DFT results

the bcc Ta(110) / C11b MoSi2(110) junction, listed from the bottom up, matched at 7:3 surface cells, strained by up to 1.6%, each crystal's close-packed rows turned from the last one's by 6° by r2SCAN (remark: an idealized interface) → net Bader charge of the lower Ta normalized to interface area 3.8 e/nm², net charge per unit area of the upper MoSi2 from Bader analysis -3.8 e/nm²
Ta(bcc)/Ru(hcp) interface in the (110)/(0001) orientation, written bottom/top, 9:11 surface unit cells matched, mismatch strain up to 0.1%, each crystal twisted by 5° from the previous one (close-packed rows) by r2SCAN (remark: an idealized interface) → net Bader charge of the lower Ta normalized to interface area 5.3 e/nm², areal Bader charge density of the top Ru -5.3 e/nm²